Computed values

With r2SCAN+U shifted to the HSE06 gap, we obtain for monoclinic SrMnTiP$_3$O$_{12}$ (Cc, monoclinic) a static refractive index n(0) of 1.78, an optical permittivity ε$_{opt}$ of 3.18, a refractive index n (λ = 589 nm) of 1.84, an optical anisotropy Δn in the long-wavelength limit of 0.053, a double refraction for 589 nm light of 0.059 and a constringence of 15.
With r2SCAN+rVV10 shifted to the HSE06 gap, we obtain for Rb3LaU2Se6 (C2/m) a static refractive index n(0) of 2.59, an optical permittivity ε$_{opt}$ of 6.72, a refractive index n (λ = 589 nm) of 1.88, an optical anisotropy Δn in the long-wavelength limit of 0.565, a double refraction for 589 nm light of 0.515 and a direct optical absorption onset E$_{onset}$ at 1 μm⁻¹ of 1.05 eV.
With r2SCAN+U shifted to the HSE06 gap, we obtain for triclinic InCoF$_6$ (P-1, triclinic) a static refractive index n(0) of 1.56, an optical permittivity ε$_{opt}$ of 2.44, a refractive index n (λ = 589 nm) of 1.59, an optical anisotropy Δn in the long-wavelength limit of 0.032, a double refraction for 589 nm light of 0.036 and a constringence of 32.
Calculations on monoclinic Cu$_4$La$_4$K$_2$S$_9$ (C2/m, monoclinic) with r2SCAN shifted to the HSE06 gap yield a static refractive index n(0) of 2.44, an optical permittivity ε$_{opt}$ of 5.96, a refractive index n (λ = 589 nm) of 2.66, an optical anisotropy Δn in the long-wavelength limit of 0.064, a double refraction for 589 nm light of 0.096 and a direct optical absorption onset E$_{onset}$ at 1 μm⁻¹ of 2.59 eV.
Calculations on monoclinic ordered Hf$_{0.5}$Ti$_{0.5}$RhSb (Pm, monoclinic) with r2SCAN shifted to the HSE06 gap yield a static refractive index n(0) of 3.88, an optical permittivity ε$_{opt}$ of 15.1, a refractive index n (λ = 589 nm) of 5.07, an optical anisotropy Δn in the long-wavelength limit of 0.012, a double refraction for 589 nm light of 0.062 and a direct optical absorption onset E$_{onset}$ at 1 μm⁻¹ of 1.97 eV.
Calculations on monoclinic Na$_3$InP$_2$O$_8$ (P2$_1$/c, monoclinic) with r2SCAN shifted to the HSE06 gap yield a static refractive index n(0) of 1.61, an optical permittivity ε$_{opt}$ of 2.60, a refractive index n (λ = 589 nm) of 1.63, an optical anisotropy Δn in the long-wavelength limit of 0.010, a double refraction for 589 nm light of 0.011 and a constringence of 67.
Calculations on Na3MnRh2S6 (C2/m) with r2SCAN shifted to the HSE06 gap yield a static refractive index n(0) of 3.06, an optical permittivity ε$_{opt}$ of 9.37, a refractive index n (λ = 589 nm) of 3.37, an optical anisotropy Δn in the long-wavelength limit of 0.681, a double refraction for 589 nm light of 1.649 and a direct optical absorption onset E$_{onset}$ at 1 μm⁻¹ of 1.07 eV.
Calculations on monoclinic CaO$_2$ (C2/c, monoclinic) with r2SCAN shifted to the HSE06 gap yield a static refractive index n(0) of 1.74, an optical permittivity ε$_{opt}$ of 3.02, a refractive index n (λ = 589 nm) of 1.76, an optical anisotropy Δn in the long-wavelength limit of 0.203, a double refraction for 589 nm light of 0.217 and a constringence of 49. In experiments on CaO2 (tetragonal, I4/mmm), the refractive index is 1.895 (at 589 nm).